Calculated properties

BiSb3Se6 (R3m) by SevenNet-l3i5+D3(BJ) (machine-learned potential) → mean atomic volume 26.4 Å³ per atom
Ru3WO8 (R-3), biaxial ε∥ = +2.4%, (0001) plane by DFT (PBE) → average DOS within approximately ±0.4 eV of the Fermi level 0.666 states/eV per atom
WMoTe4 (P21/m), -2.4% uniaxial strain along [010] by r²SCAN+D3(BJ) → first-shell Mo bond distance (max.) 2.869 Å, average lateral strain 0.962 %
LiCuO2 (C2/m), at p = 10 GPa by optB88-vdW → theoretical VBM–CBM gap 0.00 eV
Zn2In3AlO8 (R-3m) by SevenNet-0 (machine-learned potential) (remark: without LO-TO splitting) → ω_max(Γ) 594 cm^-1
Ga2AlN3 (P3m1) by DFT (PBEsol) → lattice parameter along the a axis 3.158 Å, lattice parameter c 15.38 Å, calculated density 5.213 g/cm³, avg. NN distance rNN 1.919 Å, min. Ga–1NN distance 1.934 Å, first-shell Ga bond distance (max.) 1.960 Å
Al4B3P7 (Cm), biaxial ε∥ = -0.5%, (001) plane by PBE+D3 (remark: doubtful) → electron effective mass 0.41 m_0
Bi2Te2S (R-3m) by PBE+D3(BJ) → enthalpy of formation -0.33 eV/atom
Cd3Zn3S4Se2 (P3m1) by DFT (PBE) → electron effective mass 0.11 m_0
SrMgNi (Pnma) by DFT (PBE) → net magnetization 0.00 Bohr magnetons per atom
Pd2RuCoGe2 (P-6m2) by DFT (PBEsol) (remark: doubtful) → net magnetization 0.06 Bohr magnetons per atom
Nb2CrN3 (P-6m2), at p = 4 GPa by LAK → average DOS within approximately ±0.2 eV of the Fermi level 0.438 states/eV per atom